Pt2PdB [Cmcm], (110) surface, 9.7 Å film by HSE06 (remark: doubtful: it includes the strain energy of another functional's geometry) => surface energy γ 1.69 J/m2
orthorhombic La$_{3}$Pt$_{3}$P$_{2}$ [#63], (010) facet, 11.0 Å film by rev-vdW-DF2 => E$_{vac}$ − E$_{F}$ 3.68 eV
monoclinic ZrTeS$_{2}$ [#6] by rev-vdW-DF2 => ΔH$_{f}$ -1.11 eV per atom
tetragonal Ba$_{4}$SbTe$_{2}$Cl [#139], (100) facet, 10.3 Å film by N12 => theoretical bandgap energy 0.78 eV
A-type Y$_{2}$O$_{3}$ [#164], Ti replacing Y, 1 in 18 by r2SCAN (remark: doubtful: the run may have ended in a false, metastable or unconverged electronic or spin state) => substitution energy 2.77 eV
MgAu2Bi [P4/mmm], neutral Mg-on-Au antisite, 32-atom cell, from the pure elements by PBEsol => E$_{f}$ 0.10 eV
tetragonal Cr$_{2}$Pd$_{5}$Pt [#139] by r2SCAN (remark: not the ground state) => ΔH$_{f}$ -0.18 eV per atom
hexagonal BaPtZn [#194] by r2SCAN => ΔH$_{f}$ -0.74 eV per atom
orthorhombic LuScZrO$_{5}$ [#36] by r2SCAN => theoretical width of the largest electronic gap close to E$_{F}$ 4.861 eV, theoretical electronic gap between occupied and empty levels 4.861 eV
monoclinic Ni$_{3}$Bi$_{2}$Se$_{2}$ [#12], Pt replacing Ni (site 1 of 3), 1 in 12 by AM05 => electronic density of states near the Fermi level (within about 0.4 eV) 0.385 states/eV per atom
Nb3Au2 [I4/mmm], (110) surface, 7.2 Å film by PBEsol => surface energy γ 1.96 J/m2
hexagonal LiNbO$_{2}$ [#194], vanadium replacing Nb, 1 in 8 by PBEsol => substitution energy 0.32 eV
B2 RuAl, Be replacing Al, 3.7% Be by r2SCAN => lattice constant a 2.976 angstrom, average bond length at the dopant site (8 nearest neighbors) 2.520 angstrom, ΔV$_{atom}$/V$_{atom}$ -0.659 %
triclinic ZnGaAlSe$_{3}$Te [#1], As replacing Te, 1 in 5 by LDA => total spin magnetic moment of the cell 1 μ_B, largest atomic spin magnetic moment 0.715 μ_B
tetragonal WMo$_{2}$Cr [#123], Fe replacing Cr, 1 in 8 by r2SCAN => largest atomic spin magnetic moment 2.814 μ_B
monoclinic Ba$_{2}$Cu$_{4}$Zn$_{5}$ [#12], Pt replacing Cu (next to 2 Cu and 4 Zn), 12.5% Pt by HSE06 => electronic density of states near the Fermi level (within about 0.4 eV) 0.393 states/eV per atom
monoclinic AlPSe$_{3}$ [#12], neutral Se-on-P antisite defect, 30-atom cell by HSE06+D3(BJ) (remark: doubtful) => theoretical width of the largest electronic gap close to E$_{F}$ 0.757 eV
Bi3Se4 [R-3m], Al substituting for Bi (site 2 of 2), 1 in 12 by r2SCAN+rVV10 => electronic density of states near the Fermi level (within about 0.4 eV) 0.409 states/eV per atom
TiTaMo2 [Cmcm], (001) surface, 9.0 Å film by r2SCAN+SOC (remark: doubtful: it includes the strain energy of another functional's geometry) => surface energy γ 2.49 J/m2
rhombohedral NbPo$_{2}$H [#160], 2D sheet, 1 layer by HSE06+D3 => ionization potential (IP) 4.62 eV
trigonal KMgSbCl$_{6}$ [#149], Ge replacing Sb, 25% Ge by r2SCAN => total spin magnetic moment of the cell 1 μ_B, largest atomic spin magnetic moment 0.291 μ_B
CoAg2Cu2 [Fmmm] by PBEsol => average volume per atom 13.3 Å^3/atom
rhombohedral WMoS$_{3}$Te [#160], neutral Te vacancy, 54-atom cell, from the pure elements by r2SCAN+D3(BJ)-ATM => E$_{f}$ 1.15 eV
2H-MoS2 [P63/mmc], La substituting for Mo, 1 in 8 by vdW-DF-C09 (remark: doubtful) => total spin magnetic moment of the cell 0.480 μ_B, largest atomic spin magnetic moment 0.059 μ_B